Calculated properties

| compound | symmetry | case | method | remark | result |
|---|---|---|---|---|---|
| Ta(NH₂)(HF)* → Ta(NH₂)* + HF* on the N-terminated ε-TaN(101̄1) surface | - | - | optB88-vdW//rev-vdW-DF2 | the same calculation in rev-vdW-DF2 missed its lab check; freeing the products takes more than this barrier; a reactant or product has no intact minimum | forward activation barrier from the adsorbed reactant 0.20 eV |
| ZrO2 | Pca21 | K on Zr's site | r²SCAN | this charge state isn't settled | shortest K–O bond length, q = -2 2.30 angstrom; off-centre displacement of the K atom at charge -2 0.16 angstrom |